Computed values

formula, symmetry, system, functional, γ_surf [J/m2]
AlPd2Sr2(1 0 0) slab, Fdd2, 5.1-Å-thick slab, r²SCAN, 0.90